Simulation summary

LiScTe2 (R-3m) / r2SCAN meta-GGA / formation energy per atom -1.38 eV atom⁻¹
Bi4As2Te3 (P-3m1, No. 164), start: HSE06 / G0W0@HSE06 with spin-orbit coupling / signed inversion gap at the G0W0 level (negative when bands are inverted) -1.02 eV